Calculations on C on Si's site next to P on Si's site in α-quartz SiO2 (space group P3221) (charge 0, spin 1/2, about C1 symmetry, nucleus: O with 1 C at 1.35 Å and 1 Si at 1.61 Å, 1.35 Å from the atom with the most spin) with r²SCAN on HSE06 geometries (remark: this charge is never the stable one) yield a quadrupole coupling eQVzz/h of ¹⁷O of -9.97 MHz and a net spin on the atom (in its Voronoi cell) of 0.084 electrons.